Computed values

## Hf3Zn3N (Fd-3m), Sr_Hf, on 1 of 12 sublattice sites
PET-OMAD-S (machine-learned potential) results
substitution energy: 2.27 eV

## K2MgH3F (Immm), (001) slab, d_slab = 13.3 Å
r²SCAN+D4 results
remark: doubtful
calculated E_g^dir: 3.862 eV

## CaSr3Ni (Fmm2)
MACE-MPA-0 (machine-learned potential) results
V/N: 42.5 Å³ per atom

## Hf2Zr2VS10 (C2/m), neutral S_i, 30 atoms/cell
r²SCAN+D3(BJ) results
D(E) averaged from about 0.4 eV below to about 0.4 eV above E_F: 0.132 states/eV per atom
spin polarisation near the Fermi level: 80.06 %
total spin moment m_s of the cell: 2 μ_B
maximum local spin moment: 1.522 μ_B

## Zr2In9 (P-3m1), Nb_Zr, on 1 of 6 sublattice sites
r²SCAN results
cell parameter a: 6.198 Å
unit cell dimension c: 7.981 Å
average distance from the impurity site to the 12 nearest atoms: 3.146 Å
ΔV_atom/V_atom: 0.416 %

## TiNbMo6 (Amm2), neutral H_i, 32-atom supercell, referenced to the pure elements
PET-MAD-S 1.6 (machine-learned potential) results
E_form: -0.09 eV

## RuNi3InSi7 (Cmc21), distant pair
rev-vdW-DF2 results
remark: doubtful: it includes the strain energy of another functional's geometry
E_int of the pair (< 0 for attraction): -0.254 eV

## Mn8Co (I4/mmm), (101) surface, 9.4 Å film
PBEsol results
remark: doubtful
magnetic moment per atom: 0.30 μ_B/atom

## Cs2KMoBr4Cl2 (I4/mmm)
PBEsol results
formation energy from the elements: -1.49 eV/atom

## CaTlTeI (R3m), nanosheet, 1L nanosheet
HISS results
calculated E_g^dir: 3.369 eV

## chromium diarsenide (Pnn2), Se_As, on 1 of 24 sublattice sites
r²SCAN+rVV10 results
remark: doubtful
total spin moment m_s of the cell: 0.041 μ_B
maximum local spin moment: 2.777 μ_B

## MgZn6Ga2 (Immm), neutral Ga_i, 27-atom supercell, referenced to the pure elements
r²SCAN results
E_form: 0.25 eV